Simulation summary

(110)-oriented TiRu3Al2 surface in P4/mmm, 8.5 Å thin film by HISS (remark: doubtful: it includes the strain energy of another functional's geometry) -> surface energy 2.78 J/m2
SrTlO2Br in P21/m, (010) surface, 8.7 Å film by LAK (remark: doubtful: it includes the strain energy of another functional's geometry) -> surface energy 0.44 J/m2
(010)-oriented Ag2CdSiS3Se surface in Cm, 3.9 Å thin film by r2SCAN+rVV10 -> surface energy 0.54 J/m2
copper antimony disulfide (CuSbS2) in C2/c, (110) face, 14.7 Å thin film by GGA-PBEsol (remark: doubtful: the cells may differ in a second way, such as a distortion that only some of them made, so their differences needn't come from the stated change) -> surface energy -0.03 J/m2
(100)-oriented K2NiF4-type dicalcium silicate surface, 8.9 Å thin film by rigid-ion Morse (force field) -> surface energy 1.44 J/m2
(100)-oriented Zr4CoPt surface in I422, 9.7 Å thin film by EAM (force field) -> surface energy 1.73 J/m2
(10-11)-oriented RuRh4 surface in R-3m, 9.2 Å thin film by r2SCAN+SOC -> surface energy 2.71 J/m2
(10-10)-oriented HCoO2 surface in R-3m, 8.2 Å thin film by HISS (remark: doubtful: it includes the strain energy of another functional's geometry) -> surface energy 3.41 J/m2
Ir2PdGa3 in P4/mmm, (101) surface, 8.4 Å film by r²SCAN -> surface energy 1.78 J/m2
(0001)-oriented MnPt2Ni9 surface in P-3m1, 6.2 Å thin film by MACE-MPA-0 (machine-learned potential) -> surface energy 1.79 J/m2
BaMgPdAl in R3m, (11-20) surface, 4.5 Å film by HSE12s (remark: doubtful: it includes the strain energy of another functional's geometry) -> surface energy 0.72 J/m2
H2V2O5 in C2/m, (100) surface, 6.0 Å film by GAM (remark: doubtful: it includes the strain energy of another functional's geometry) -> surface energy 0.17 J/m2
(101)-oriented La3ZnIn2 surface in P4/mmm, 10.8 Å thin film by r2SCAN+rVV10+SOC (remark: doubtful: it includes the strain energy of another functional's geometry) -> surface energy 1.19 J/m2
Co2Ni2GeSi3 in Fmm2, (110) surface, 8.8 Å film by HISS (remark: doubtful: it includes the strain energy of another functional's geometry) -> surface energy 1.11 J/m2
(0001)-oriented Sc4HfAl2 surface in R-3m, 7.3 Å thin film by LDA (VWN) (remark: doubtful: it includes the strain energy of another functional's geometry) -> surface energy 1.35 J/m2
Fe2Rh2Pt5 in Fmmm, (010) surface, 11.4 Å film by r²SCAN -> surface energy 1.97 J/m2